First-principles data

r2SCAN+D3(BJ)-ATM predicts that a neutral Sb-on-As antisite (site 2 of 2) in In8PAs6Sb (space group Fmm2) (32-atom cell, from the pure elements) has a defect formation enthalpy ΔHf of 0.48 eV.
r2SCAN predicts that B on the Si site (B_Si) in Zn₂SiO₄-V (1 in every 4 substituted) has a unit-cell edge length a of 5.652 Å, a b-axis lattice constant of 11.35 Å, a c-axis length of 8.343 Å, a doped-site bond distance d_avg, averaged over the 4 nearest neighbours of 1.522 Å and a relative change in volume per atom of -3.243 %.
PBEsol gives a (001) film of PtY₂Si (approximately 7 Å thick, indexed in the ordered unit cell, with Lu on the outermost Y sites) an average nearest-neighbour interatomic distance of 2.737 Å, a vertical distance between the top and bottom atoms of 5.665 Å and a distance from a substituent to the closest unsubstituted atom of the slab of 2.709 Å.
PBEsol gives the (11-20) surface of Co2PdNi (space group P-6m2) (3.8 Å film) a magnetization M of 1.20 μB per atom.
r2SCAN gives the (11-20) MnLiKCl₆ surface (space group P312, No. 149) (6.2 Å thin film) a surface energy γ of 0.25 J m⁻².
r2SCAN+SOC gives neutral antisite Ag on the Al sublattice (Ag_Al) (next to 8 Al and 4 Ti) in Al₉CuAgTi (space group P4mm, No. 99) (24 atoms/cell) a density of states N(E) averaged over approximately EF ± 0.4 eV of 0.417 states/eV per atom.
PBEsol gives the (100) surface of V10Mo (space group C2/m) (15.9 Å film) a density of states N(E) averaged over approximately EF ± 0.2 eV of 1.382 states/eV per atom.
r2SCAN gives the (0001) Rh₃Ti surface (space group P6₃/mmc, No. 194) (10.8 Å thin film) an average nearest-neighbour interatomic distance of 2.575 Å, a film thickness measured between the outermost atomic centers of 8.636 Å and a min. internuclear distance of 2.525 Å.